Calculated properties

LaIrSi3 (space group I4mm, No. 107), -1% biaxial strain in the (001) plane / PBEsol / lowest optical phonon at the zone centre (negative if imaginary): 117.9 cm⁻¹
Ag2HfMoO6 (space group R-3) / PET-OMAD-S (machine-learned potential) / bulk modulus: 182 GPa
BiSbTe3 (space group R3m, No. 160) / LDA (remark: doubtful: the gap is so narrow that the bands may be crossed or inverted) / calculated band gap: 0.04 eV
rock-salt lead telluride (space group Fm-3m, No. 225) / PBE / density: 7.899 g/cm³ / mean distance to the nearest neighbour: 3.277 Å / lattice constant a: 6.554 Å / mean distance from the Pb site to its 6 nearest neighbours: 3.277 Å [experimental value: density = 8.16 g/cm³ (altaite, 293 K), a = 6.462 Å (298 K)]
Li3PSeS3 (space group Ama2, No. 40) / MACE-MPA-0+D3(BJ) (machine-learned potential) / energy of formation: -0.97 eV per atom
Pb2PTaO6 (space group Amm2, No. 38) / PBEsol (remark: doubtful) / density: 8.712 g/cm³ / lattice constant c: 5.854 Å
RbPbI2Br (space group P4/mmm, No. 123), at 2 GPa / PBEsol (remark: without LO-TO splitting) / top optical phonon: 144 cm⁻¹
CoPd4Ga (space group Pnma) / PBE / lattice constant a: 11.11 Å / lattice constant b: 3.918 Å / lattice constant c: 8.076 Å
Ga2SeS (space group P-6m2, No. 187), -1.5% biaxial strain in the (0001) plane, other dimensions held / PET-OMat-S+D3(BJ) (machine-learned potential) / energy relative to the unstrained cell: 4.435 meV/atom / mean in-plane stress, positive in tension: -2.129 GPa
In3Na5O4 (space group P2, No. 3) / r²SCAN / volume: 18.6 Å³ per atom
simple cubic tin / RPBE+D3 (remark: doubtful) / density of states within about 0.2 eV of the Fermi level: 0.594 states/eV per atom / mean Fermi velocity: 13.07 10⁵ m/s
WMoTe4 (space group P-6m2, No. 187) / PBE0@PBE / calculated band gap: 1.76 eV